Calculated properties

## tetragonal perovskite RbTaO3 (space group P4mm)
r2SCAN results
ε_elec from r2SCAN: 4.79

## Cu7S3Cl4 (space group R3)
r2SCAN results
555 nm reflectivity contrast between light polarizations: 2 points

## Nd2CuSbSe5 (space group Pnma)
r²SCAN+rVV10 results
bulk elastic modulus: 62 GPa

## NbWS4 (space group P-6m2)
r2SCAN results
optical transmission window width above the lowest-energy plasmon: 0.12 eV
width of the photon-energy range with indefinite permittivity: 0.28 eV
chroma: 8
CIE L*: 63
a*: 2
CIELAB yellow-blue coordinate b*: -8

## LiZnInP2 (space group P-4m2)
HSE06 results
atomic volume: 19.7 Å3/atom

## tetrahedral lithium iron dioxide
r²SCAN+U, with HSE06's ε∞ results
maximum longitudinal piezoelectric voltage coefficient: 112.3 mV m/N
highest piezoelectric coupling k² for thickness-longitudinal vibration: 6.1 %
max. thickness-shear k²: 7.5 %
max. harvester FoM e31,f²/ε: 5.9 GPa

## nickel(II) bromate (space group P2_1/c)
r²SCAN+U results
atomic volume: 13.9 Å3/atom

## antimony monophosphide (space group Pnma)
HSE06 results
calculated band gap: 0.33 eV

## MgCrP2O7 (space group C2)
r²SCAN+U results
ΔE_f: -2.60 eV/atom

## BiMg2GaO6 (space group R3), start: HSE06
G0W0 from HSE06 results
min. E_g^dir (G0W0, HSE06 start): 3.69 eV
difference between the lowest direct and fundamental band gaps (E_dir − E_g) from G₀W₀ on top of HSE06: 0.11 eV

## tungstic oxide (space group P-3c1)
HSE06 results
calculated E_g^dir: 3.29 eV
ρ_calc: 6.77 g cm⁻³
signed distance to the hull of all other phases (positive above): 8 meV/atom
expt.: WO3 (P21/c): smallest direct gap 3.5 eV (direct optical gap, photoelectrochemical), density 7.13 g/cm³

## Zn12GaAl3Sb8Te10 (space group P2_12_12)
r²SCAN+rVV10 with the gap of HSE06, with independent particles results
largest principal refractive index at 1550 nm: 3.13

## PdZrS2 (space group P3m1)
G0W0 from r²SCAN, with spin-orbit coupling where it matters, at 300 K results
DOS mass of electrons m_de from G0W0 quasiparticle bands: 2.51 m₀

## HfTi3O8 (space group P2)
DD-r²SCANH with spin-orbit coupling results
E_g^dir − E_g (DD-r2SCANH): 0.00 eV

## GeO(SeO3) (space group Pnma)
r2SCAN results
ε_∞: 3.65

## GaAl2As3 (space group Cc)
HSE06 results
net spin moment: 0.00 Bohr magnetons per atom